DFT results

| Compound | Symmetry | System | Theory | Remark | Result |
|---|---|---|---|---|---|
| HfZrO₄ | Pc | vacancy–fluorine complex (Vac_Zr–F_O), chemically ordered alloy, most stable configuration at every charge state | HSE06 | not checked against measurements | minimum eigenvalue of the elastic dipole tensor P(q = -1), electron chemical potential at the VBM (positive for a defect that expands the host) -2.2 eV; intermediate principal double-force moment of the defect (elastic dipole, positive = expansive), charge -1, Fermi level at the top of the valence band 7.8 eV; largest eigenvalue of the defect force-dipole tensor at charge -1, with the Fermi level at the valence band edge (positive when the defect expands the lattice) 15.3 eV |
| Nb | Im-3m | W on Nb's site next to a vacancy of Nb, in the lowest form on its migration path | PBEsol | a rival form or path lies close; this method missed its lab check | lowest principal value of the force dipole tensor (positive when it dilates the crystal) -11.3 eV; intermediate principal elastic dipole component (sign convention: positive = expansive) -11.3 eV; maximum eigenvalue of the elastic dipole tensor P_ij (positive = expansive) -11.0 eV |
| monoclinic ZrO₂ | - | oxygen–hydrogen complex (Oᵢ–Hᵢ), ground-state structure at each charge state q | r²SCAN | not checked against measurements | minimum eigenvalue of the elastic dipole tensor P(q = -1), electron chemical potential at the VBM (positive for a defect that expands the host) 3.4 eV; intermediate principal double-force moment of the defect (elastic dipole, positive = expansive), charge -1, Fermi level at the top of the valence band 5.6 eV; largest eigenvalue of the defect force-dipole tensor at charge -1, with the Fermi level at the valence band edge (positive when the defect expands the lattice) 10.0 eV |
| 3C-SiC | F-43m | interstitial Si, in its lowest form at each charge | r²SCAN | not checked against measurements | minimum eigenvalue of the elastic dipole tensor P(q = +3), electron chemical potential at the VBM (positive for a defect that expands the host) 12.2 eV; intermediate principal double-force moment of the defect (elastic dipole, positive = expansive), charge +3, Fermi level at the top of the valence band 13.7 eV; largest eigenvalue of the defect force-dipole tensor at charge +3, with the Fermi level at the valence band edge (positive when the defect expands the lattice) 13.7 eV |
| bixbyite In2O3 | Ia-3 | F on O's site next to a vacancy of O, in the lowest form on its migration path | HSE06 | the pair may not be bound; a rival form or path lies close; not checked against measurements | minimum eigenvalue of the elastic dipole tensor P(q = +3), electron chemical potential at the VBM (positive for a defect that expands the host) 4.2 eV; intermediate principal double-force moment of the defect (elastic dipole, positive = expansive), charge +3, Fermi level at the top of the valence band 8.2 eV; largest eigenvalue of the defect force-dipole tensor at charge +3, with the Fermi level at the valence band edge (positive when the defect expands the lattice) 9.5 eV |
| monoclinic Ga₂O₃ | - | carbon–carbon complex (C_O–C_O), ground-state structure at each charge state q | DD-r²SCAN | the supercell may bias an open shell's anisotropy; not checked against measurements | minimum eigenvalue of the elastic dipole tensor P(q = -1), electron chemical potential at the VBM (positive for a defect that expands the host) 0.1 eV; intermediate principal double-force moment of the defect (elastic dipole, positive = expansive), charge -1, Fermi level at the top of the valence band 13.5 eV; largest eigenvalue of the defect force-dipole tensor at charge -1, with the Fermi level at the valence band edge (positive when the defect expands the lattice) 14.4 eV |
| monoclinic HfO2 | P21/c | Mg on Hf's site next to N on O's site, in its lowest form at each charge | r²SCAN | the supercell may bias an open shell's anisotropy; not checked against measurements | minimum principal component of the elastic dipole tensor for q = 0 (positive = expansive) -3.6 eV; middle principal value of the elastic dipole tensor P_ij at q = 0 (positive = expands the crystal) 0.8 eV; highest principal component of the elastic dipole tensor, P_max (charge state 0, positive for expansion of the host) 6.3 eV |
| fluorite-type CoSi₂ | Fm3̄m | vacancy–tantalum complex (Vac_Co–Ta_Co), at the global minimum of its migration energy profile | PBEsol | not checked against measurements | lowest principal value of the force dipole tensor (positive when it dilates the crystal) 7.4 eV; intermediate principal elastic dipole component (sign convention: positive = expansive) 12.0 eV; maximum eigenvalue of the elastic dipole tensor P_ij (positive = expansive) 12.2 eV |
| 2H-AlN | - | magnesium–boron complex (Mg_Al–B_Al), ground-state structure at each charge state q | HSE06 | not checked against measurements | minimum eigenvalue of the elastic dipole tensor P(q = -1), electron chemical potential at the VBM (positive for a defect that expands the host) -13.7 eV; intermediate principal double-force moment of the defect (elastic dipole, positive = expansive), charge -1, Fermi level at the top of the valence band -4.1 eV; largest eigenvalue of the defect force-dipole tensor at charge -1, with the Fermi level at the valence band edge (positive when the defect expands the lattice) -1.8 eV |
| alpha-Al₂O₃ | R3̄c | germanium at an interstitial site (Geᵢ), at the global minimum of its migration energy profile | HSE06 | a rival form or path lies close; not checked against measurements | minimum eigenvalue of the elastic dipole tensor P(q = +4), electron chemical potential at the VBM (positive for a defect that expands the host) 8.7 eV; intermediate principal double-force moment of the defect (elastic dipole, positive = expansive), charge +4, Fermi level at the top of the valence band 10.3 eV; largest eigenvalue of the defect force-dipole tensor at charge +4, with the Fermi level at the valence band edge (positive when the defect expands the lattice) 61.2 eV |
| InGaZnO₄ | P2/m | vacancy–silicon complex (Vac_In–Si_Ga), ordered cations, ground-state configuration in each charge state | DD-r²SCAN | the supercell may bias an open shell's anisotropy; not checked against measurements | minimum eigenvalue of the elastic dipole tensor P(q = -1), electron chemical potential at the VBM (positive for a defect that expands the host) -6.7 eV; intermediate principal double-force moment of the defect (elastic dipole, positive = expansive), charge -1, Fermi level at the top of the valence band -6.3 eV; largest eigenvalue of the defect force-dipole tensor at charge -1, with the Fermi level at the valence band edge (positive when the defect expands the lattice) 2.6 eV |
| HfSiO₄ | I4₁/amd | manganese at the hafnium position (Mn_Hf), ground-state structure at each charge state q | r²SCAN | the supercell may bias an open shell's anisotropy; not checked against measurements | minimum eigenvalue of the elastic dipole tensor P(q = -1), electron chemical potential at the VBM (positive for a defect that expands the host) -9.2 eV; intermediate principal double-force moment of the defect (elastic dipole, positive = expansive), charge -1, Fermi level at the top of the valence band -5.5 eV; largest eigenvalue of the defect force-dipole tensor at charge -1, with the Fermi level at the valence band edge (positive when the defect expands the lattice) 3.7 eV |
| C54-TiSi₂ | - | vacancy–palladium complex (Vac_Ti–Pd_Ti), at the global minimum of its migration energy profile | PBEsol | a rival form or path lies close; not checked against measurements | lowest principal value of the force dipole tensor (positive when it dilates the crystal) -9.4 eV; intermediate principal elastic dipole component (sign convention: positive = expansive) -4.2 eV; maximum eigenvalue of the elastic dipole tensor P_ij (positive = expansive) -0.6 eV |
| low quartz (SiO₂) | - | germanium at an interstitial site (Geᵢ), at the global minimum of its migration energy profile | r²SCAN | not checked against measurements | minimum eigenvalue of the elastic dipole tensor P(q = +2), electron chemical potential at the VBM (positive for a defect that expands the host) 0.2 eV; intermediate principal double-force moment of the defect (elastic dipole, positive = expansive), charge +2, Fermi level at the top of the valence band 2.6 eV; largest eigenvalue of the defect force-dipole tensor at charge +2, with the Fermi level at the valence band edge (positive when the defect expands the lattice) 7.5 eV |
| diamond cubic Si | Fd-3m | Pd on Si's site, in its lowest form at each charge | r²SCAN | the spin is unsure | minimum principal component of the elastic dipole tensor for q = 0 (positive = expansive) -5.7 eV; middle principal value of the elastic dipole tensor P_ij at q = 0 (positive = expands the crystal) -5.7 eV; highest principal component of the elastic dipole tensor, P_max (charge state 0, positive for expansion of the host) 8.2 eV |
| zinc-blende SiGe | F4̄3m | hydrogen–gallium complex (Hᵢ–Ga_Si), chemically ordered alloy, most stable configuration at every charge state | HSE06 | not checked against measurements | minimum principal component of the elastic dipole tensor for q = 0 (positive = expansive) 5.8 eV; middle principal value of the elastic dipole tensor P_ij at q = 0 (positive = expands the crystal) 6.0 eV; highest principal component of the elastic dipole tensor, P_max (charge state 0, positive for expansion of the host) 8.7 eV |
| rutile GeO₂ | P4₂/mnm | hydrogen–nitrogen complex (Hᵢ–N_O), ground-state structure at each charge state q | DD-r²SCAN | the supercell may bias an open shell's anisotropy; not checked against measurements | minimum eigenvalue of the elastic dipole tensor P(q = +1), electron chemical potential at the VBM (positive for a defect that expands the host) 1.2 eV; intermediate principal double-force moment of the defect (elastic dipole, positive = expansive), charge +1, Fermi level at the top of the valence band 9.4 eV; largest eigenvalue of the defect force-dipole tensor at charge +1, with the Fermi level at the valence band edge (positive when the defect expands the lattice) 15.3 eV |
| orthorhombic NiSi | Pnma | vacancy–tungsten complex (Vac_Ni–W_Ni), at the global minimum of its migration energy profile | PBEsol | a rival form or path lies close; not checked against measurements | lowest principal value of the force dipole tensor (positive when it dilates the crystal) 1.0 eV; intermediate principal elastic dipole component (sign convention: positive = expansive) 4.2 eV; maximum eigenvalue of the elastic dipole tensor P_ij (positive = expansive) 7.4 eV |
| beta-Si₃N₄ | - | magnesium at the silicon position (Mg_Si), ground-state structure at each charge state q | HSE06 | the supercell may bias an open shell's anisotropy; not checked against measurements | minimum eigenvalue of the elastic dipole tensor P(q = -1), electron chemical potential at the VBM (positive for a defect that expands the host) 12.4 eV; intermediate principal double-force moment of the defect (elastic dipole, positive = expansive), charge -1, Fermi level at the top of the valence band 15.6 eV; largest eigenvalue of the defect force-dipole tensor at charge -1, with the Fermi level at the valence band edge (positive when the defect expands the lattice) 19.9 eV |
| c-BAs | - | arsenic vacancy defect (Vac_As), ground-state structure at each charge state q | HSE06 | the same atoms are lower as another defect; the spin is unsure; not checked against measurements | minimum eigenvalue of the elastic dipole tensor P(q = -1), electron chemical potential at the VBM (positive for a defect that expands the host) -5.3 eV; intermediate principal double-force moment of the defect (elastic dipole, positive = expansive), charge -1, Fermi level at the top of the valence band -0.6 eV; largest eigenvalue of the defect force-dipole tensor at charge -1, with the Fermi level at the valence band edge (positive when the defect expands the lattice) -0.6 eV |
| wurtzite GaN | P6₃mc | antimony at the nitrogen position (Sb_N), ground-state structure at each charge state q | r²SCAN | the spin is unsure; not checked against measurements | minimum eigenvalue of the elastic dipole tensor P(q = +2), electron chemical potential at the VBM (positive for a defect that expands the host) 28.5 eV; intermediate principal double-force moment of the defect (elastic dipole, positive = expansive), charge +2, Fermi level at the top of the valence band 28.5 eV; largest eigenvalue of the defect force-dipole tensor at charge +2, with the Fermi level at the valence band edge (positive when the defect expands the lattice) 31.6 eV |
| α-Ti | P6₃/mmc | nitrogen at an interstitial site (Nᵢ), at the global minimum of its migration energy profile | RPBE | the same calculation in PBEsol missed its lab check | lowest principal value of the force dipole tensor (positive when it dilates the crystal) 2.4 eV; intermediate principal elastic dipole component (sign convention: positive = expansive) 2.4 eV; maximum eigenvalue of the elastic dipole tensor P_ij (positive = expansive) 3.8 eV |
| cubic Sc₂O₃ | - | vacancy–vacancy complex (Vac_Sc–Vac_O), ground-state structure at each charge state q | HSE06 | not checked against measurements | minimum eigenvalue of the elastic dipole tensor P(q = -1), electron chemical potential at the VBM (positive for a defect that expands the host) 0.2 eV; intermediate principal double-force moment of the defect (elastic dipole, positive = expansive), charge -1, Fermi level at the top of the valence band 8.9 eV; largest eigenvalue of the defect force-dipole tensor at charge -1, with the Fermi level at the valence band edge (positive when the defect expands the lattice) 10.2 eV |
| ZB GaAs | - | arsenic vacancy defect (Vac_As), ground-state structure at each charge state q | DD-r²SCAN | - | minimum eigenvalue of the elastic dipole tensor P(q = -1), electron chemical potential at the VBM (positive for a defect that expands the host) -16.6 eV; intermediate principal double-force moment of the defect (elastic dipole, positive = expansive), charge -1, Fermi level at the top of the valence band -16.6 eV; largest eigenvalue of the defect force-dipole tensor at charge -1, with the Fermi level at the valence band edge (positive when the defect expands the lattice) -1.8 eV |